Simulation summary

Cs2PbBr2ClI (space group I4mm) by LDA (remark: doubtful) => ⟨ε∞⟩ 3.829, polarization-averaged long-wavelength refractive index 1.957